Computed values

An ordered alloy with V on 1 of 16 Mo sites in Mo in Im-3m (neutral Mo15V cell of symmetry Pm-3m, in tension along [100], other stresses relaxed) was studied in r2SCAN meta-GGA, where its lateral strain in the [010] direction at 15% elongation equals -4.2 % and its lateral strain in the [010] direction at 17.5% elongation equals -5.1 %.
Within r2SCAN meta-GGA, AlV2C in #194 (MAX phase, uniaxial tension along [2-1-10], all other stress components relaxed) (remark: run without spin, though a magnetic state lies lower at the highest stress) is found to have a lateral strain in the [0001] direction at 15% elongation of -4.2 % and a lateral strain in the [0001] direction at 17.5% elongation of -5.1 %.
Within r2SCAN meta-GGA, GeTe in #160 (polar rhombohedral structure, in compression along [0001], other stresses relaxed) (remark: past the first instability in r2SCAN) is found to have a lateral strain in the [2-1-10] direction at 8% axial compression of 1.5 %, a lateral strain in the [2-1-10] direction at 10% axial compression of 2.0 %, a lateral strain in the [2-1-10] direction at 12% axial compression of 2.6 %, a lateral strain in the [2-1-10] direction at 14% axial compression of 3.3 %, a lateral strain in the [2-1-10] direction at 16% axial compression of 4.1 % and a lateral strain in the [2-1-10] direction at 18% axial compression of 5.0 %.